DFT results

reactant adduct in the vapor-phase ligand-exchange step MoOF4 + Al(C2H5)3 → MoO(C2H5)F3 + Al(C2H5)2F, singlet / ωB97X-D3(BJ) / entropy at 298 K and 1 bar relative to the separated reactants -169.6 J/(mol K) / Mo-C distance (additional bond between the two reactants) 3.23 Å / Mo-C Mayer bond order (additional bond between the two reactants) 0.12 / total Hirshfeld charge on the first reactant's atoms 0.17 e
reactant adduct in the vapor-phase ligand-exchange step HfH3(CH3O) + BH3 → HfH4 + BH2OCH3, singlet / ωB97X-D3(BJ) / entropy at 298 K and 1 bar relative to the separated reactants -142.0 J/(mol K) / Hf-B distance (additional bond between the two reactants) 2.31 Å / Hf-B Mayer bond order (additional bond between the two reactants) 0.49 / Hf-H distance (additional bond between the two reactants) 2.15 Å / Hf-H Mayer bond order (additional bond between the two reactants) 0.26 / H-B distance (additional bond between the two reactants) 1.25 Å